## W on Zn's site with added H near the interface of amorphous HfO2 on amorphous InGaZn4O7, 0.3 Å into the amorphous HfO2 from interface 1
HSE06 results
remark: one site in one model; one charge is only metastable; the glass itself may hold the carrier; includes a wider rearrangement of the stack; this method missed its lab check
transition level above valence band of amorphous InGaZn4O7 (+3/+2): 3.29 eV

## F-for-O substitution in amorphous In-Zn oxide with 2 In to every 1 Zn, per-site values, averaged
HISS results
remark: a learned potential made the glass; not checked against measurements; a lower hop is often missed; one hop doesn't show how mobile it is; the sites that gave a value needn't be typical
lowest single-hop barrier (charge +1, F moves to another place): 1.31 eV